Task: estimate the DFT-r2SCAN result for the (0 1 1) surface of YCoNi in Imma, no. 74.
Answer: surface energy per unit area 1.47 J/m2